First-principles data

Calculations on Zr3NbMo2N6 (zirconium niobium molybdenum nitride) [Cm, #8] with r²SCAN yield a unit-cell edge length a of 15.54 Å, a b lattice parameter of 3.106 Å, a unit-cell parameter c of 5.713 Å, a crystal density of 7.737 g/cm3, an average nearest-neighbor distance of 2.200 Å and a conventional-cell β of 90.42 degrees.
With GGA-PBEsol, we obtain for Mg_Cd in Zn3CdSe4 (zinc cadmium selenide) [P-43m, #215] (1 of 4 replaced) (remark: doubtful: it includes the strain energy of another functional's geometry) a substitution energy of -1.2 eV.
With GGA-PBE, we obtain for Zn_Si^{×} in ZnCdSiO4 [I2_12_12_1, #24] (periodic cell with 28 atoms) a total spin magnetic moment of the cell of 2 μ_B and a maximum local spin moment of 0.397 μ_B.
With PET-MAD-S 1.6 (machine-learned potential), we obtain for the (11-20) surface of MgHgSeTe [P3m1] (6.7 Å film) a surface formation energy of 0.3 J/m².